SnSi$_{3}$ (P$\bar{4}$m2), (001) in-plane biaxial strain of +3%
functional: PBE
out-of-plane strain normal to (001): -2.390 %

RhAl$_{4}$ (R$\bar{3}$m)
functional: PBE
DOS within ~0.2 eV of E$_{F}$: 0.468 states/eV per atom

MnCdCl4, free-standing 2D crystal, same cell size and shape as MgCdCl4
functional: PBEsol
magnetization M: 0.83 Bohr magnetons per atom

ScMg$_{2}$TaS$_{6}$ (Fm$\bar{3}$m)
functional: PET-OMAD-S (machine-learned potential)
wavenumber of the lowest-lying optical phonon at the Brillouin zone centre (negative if imaginary): -210.6 cm⁻¹

HfWN$_{2}$ (P$\bar{6}$)
functional: r2SCAN
DOS within ~0.4 eV of E$_{F}$: 0.150 states/eV per atom

GaAl$_{2}$B$_{2}$As$_{5}$ (Imm2)
functional: PBEsol
average volume per atom: 18.8 Å^3/atom

Fe4Ni (Fmmm), -1% biaxial strain in the (001) plane
functional: PBEsol
lattice constant a: 2.802 angstrom
b: 3.870 angstrom
cell length c: 19.73 angstrom
calculated density: 8.758 g/cc
mean nearest-neighbour distance: 2.389 angstrom
shortest Fe–neighbor distance in the first coordination shell: 2.389 angstrom

GaAlPBi (Pm)
functional: PET-OMat-S (machine-learned potential)
average volume per atom: 26.8 Å^3/atom

HfPtSi$_{4}$ (Amm2), pressurized to 4 GPa
functional: PBE
average volume per atom: 15.0 Å^3/atom

VCuO4 (Imma), +2% uniaxial strain along [001]
functional: PET-OMat-S (machine-learned potential)
elastic strain energy: 0.502 meV atom⁻¹
uniaxial stress (+ tensile, − compressive): 0.656 GPa

In$_{2}$GaAlO$_{6}$ (Cm)
functional: PBE
average volume per atom: 12.7 Å^3/atom

Sb2AsClI2 (Pmc21)
functional: PBE+D3(BJ)
average volume per atom: 30.9 Å^3/atom

Li$_{4}$TaBiNb$_{2}$O$_{12}$ (R3), ε_[0001] = +3%, uniaxial
functional: optB88-vdW
remark: doubtful: it includes the strain energy of another functional's geometry
elastic strain energy: 2.338 meV atom⁻¹

Cd2SeS (P-4m2), +2% uniaxial strain along [100]
functional: CHGNet 0.3.0+D3(BJ) (machine-learned potential)
wavenumber of the lowest-lying optical phonon at the Brillouin zone centre (negative if imaginary): 43.67 cm⁻¹

GaAl$_{6}$P$_{7}$ (R3m), ε_[1$\bar{1}$00] = +3%, uniaxial
functional: revPBE
average volume per atom: 21.6 Å^3/atom

Cd$_{4}$HgS$_{2}$Te$_{3}$ (Cm)
functional: Stillinger-Weber (force field)
polycrystalline shear modulus in the Voigt-Reuss-Hill approximation: 23.16 GPa
VRH Young's modulus: 60.14 GPa